Compound, System, Theory, Remark, Result
interstitially incorporated Sr in amorphous AlN, average of the lowest-energy sites of the cells, PBEsol on r2SCAN geometries, "not checked against measurements; a learned potential made the glass; charge or spin leaves the guest in some cells; a charge between them is left out, as it didn't stay on the guest", transition level ε(2+/0) measured from the VBM 1.69 eV
amorphous In-Ga-Zn-O (In:Ga:Zn = 3:1:1), "In atom (bonded to 5 O at 2.09 to 2.20 Å), melt-quench model no. 6, without defects", r2SCAN, "such values missed their lab check, which had only other elements; a learned potential made the glass", C_Q (e²qQ/h) of ¹¹⁵In 301 MHz; electric-field-gradient (EFG) asymmetry η 0.50
one nitrogen atom introduced into the amorphous W₆₄B₂₀N₁₆ structure, "ensemble average over cells, no zero-point contribution", PBEsol on rescaled r2SCAN geometries, "not checked against measurements; a cell of the glass isn't fully settled; the settled glass's own saddles weren't calculated, which makes the barrier unsure; exchange with the host's own atoms wasn't searched, and may be easier; for H in metallic glasses such barriers are mostly above the measured ones; a learned potential made the glass", overall activation barrier per atom for permeation from N₂ in the gas phase 1.00 eV
gaseous HfCl3(OMe), name: trichloro(methoxo)hafnium, binary-encounter-Bethe (BEB) theory on Hartree-Fock orbitals with an ωB97M-V threshold, not checked against measurements, total ionization cross section at an incident electron energy of 12 eV 0.133 Å²; total ionization cross section at an incident electron energy of 15 eV 1.64 Å²